First-principles data

* scandium(III) selenide (R-3m): r2SCAN+rVV10 area-normalized exfoliation energy 11.6 meV/Å², layer exfoliation energy (ΔE_exf) 30 meV per atom, E_exf (lower-energy stacking) 17.7 meV/Å², monolayer IP 6.68 eV
* pertechnetyl fluoride (P21/c): r2SCAN+rVV10 area-normalized exfoliation energy 17.9 meV/Å², layer exfoliation energy (ΔE_exf) 41 meV per atom, monolayer IP 9.07 eV, single-layer electron affinity 6.02 eV
* I6 Na2 Zr1 (R-3): r2SCAN+rVV10 area-normalized exfoliation energy 11.3 meV/Å², layer exfoliation energy (ΔE_exf) 63 meV per atom, monolayer IP 6.82 eV
* TaVS4 (P2/m): r2SCAN+rVV10 area-normalized exfoliation energy 20.6 meV/Å², layer exfoliation energy (ΔE_exf) 67 meV per atom, E_exf (lower-energy stacking) 22.9 meV/Å², density of states D(E_F) of the free-standing layer 0.24 per eV per atom, VB–CB overlap (monolayer) 0.07 eV
* manganese phosphorus trisulfide (C2/m): r2SCAN+rVV10 area-normalized exfoliation energy 16.2 meV/Å², layer exfoliation energy (ΔE_exf) 51 meV per atom, monolayer IP 6.20 eV, single-layer electron affinity 4.13 eV, overall nucleus-to-nucleus thickness of the 2D sheet 3.24 Å
* NiNF (P-3m1): r2SCAN+rVV10 area-normalized exfoliation energy 22.3 meV/Å², layer exfoliation energy (ΔE_exf) 29 meV per atom, monolayer IP 7.95 eV, single-layer electron affinity 7.45 eV
* InRuF6 (C2/m): r2SCAN+rVV10 area-normalized exfoliation energy 21.3 meV/Å², layer exfoliation energy (ΔE_exf) 69 meV per atom, monolayer IP 6.50 eV, single-layer electron affinity 5.54 eV
* scandium iodide (R-3): r2SCAN+rVV10 area-normalized exfoliation energy 12.6 meV/Å², layer exfoliation energy (ΔE_exf) 70 meV per atom, monolayer IP 6.52 eV
* NbTeS4 (P-1): r2SCAN+rVV10 area-normalized exfoliation energy 19.8 meV/Å², layer exfoliation energy (ΔE_exf) 86 meV per atom, monolayer IP 5.29 eV
* vanadium ditelluride (P63/mmc): r2SCAN+rVV10 area-normalized exfoliation energy 20.4 meV/Å², layer exfoliation energy (ΔE_exf) 79 meV per atom, monolayer IP 5.32 eV
* Au2 P2 S6 (C2/m): r2SCAN+rVV10 area-normalized exfoliation energy 15.9 meV/Å², layer exfoliation energy (ΔE_exf) 52 meV per atom, monolayer IP 5.63 eV, single-layer electron affinity 5.51 eV
* Cu(AsF6)2 (P-1): r2SCAN+rVV10 area-normalized exfoliation energy 15.5 meV/Å², layer exfoliation energy (ΔE_exf) 23 meV per atom, monolayer IP 9.51 eV, single-layer electron affinity 8.14 eV
* Ga1 S3 Sn1 (P21): r2SCAN+rVV10 area-normalized exfoliation energy 16.2 meV/Å², layer exfoliation energy (ΔE_exf) 38 meV per atom, density of states D(E_F) of the free-standing layer 0.19 per eV per atom, monolayer WF 5.39 eV, overall nucleus-to-nucleus thickness of the 2D sheet 7.19 Å
* H1 In1 Se2 (Pc): r2SCAN+rVV10 area-normalized exfoliation energy 14.5 meV/Å², layer exfoliation energy (ΔE_exf) 51 meV per atom, vacuum level shift ΔE_vac across the layer 0.35 eV, overall nucleus-to-nucleus thickness of the 2D sheet 3.77 Å, lattice strain on going from bulk to free-standing monolayer 0.0 %
* C18H18Bi2Br6S4 (P-1): r2SCAN+rVV10 area-normalized exfoliation energy 13.2 meV/Å², layer exfoliation energy (ΔE_exf) 27 meV per atom, monolayer IP 5.65 eV
* zinc citrate dihydrate (P-1): r2SCAN+rVV10 area-normalized exfoliation energy 18.5 meV/Å², layer exfoliation energy (ΔE_exf) 25 meV per atom, monolayer IP 6.69 eV, single-layer electron affinity 1.65 eV